Simulation summary

Mg3In2 [P-3m1] by PBEsol -> formation energy from the elements 0.0 eV per atom
YV<sub>2</sub>Sn<sub>2</sub> [I4/mmm] by r2SCAN -> electronic density of states near the Fermi level (within about 0.2 eV) 0.430 states/eV per atom
NaNbS3 [Amm2] by PET-OMAD-S (machine-learned potential) -> volume per atom 22 A^3/atom
NaGaGeSe<sub>2</sub>S<sub>2</sub> [C2] by HSE06 -> calculated energy gap 3.4 eV
KSc<sub>2</sub>F<sub>7</sub> [Cmmm] by r²SCAN+D3(BJ)-ATM -> calculated E<sub>g</sub> (direct) 6.595 eV
AlNbO<sub>4</sub> [Pnc2] by r2SCAN -> wavenumber of the lowest-lying optical phonon at the Brillouin zone centre (negative if imaginary) 147.8 cm-1
Ba<sub>4</sub>Te<sub>3</sub>S [Pm-3m] by r2SCAN (remark: without LO-TO splitting) -> highest-frequency Γ mode without LO–TO splitting 116 cm-1
Na<sub>2</sub>Bi<sub>2</sub>O<sub>2</sub>SSe [P4mm], +1.5% axial strain along [001] at fixed cross-section by r2SCAN -> wavenumber of the lowest-lying optical phonon at the Brillouin zone centre (negative if imaginary) -44.40 cm-1, average electronic part of the relative permittivity 7.200, direction-averaged n(0) 2.683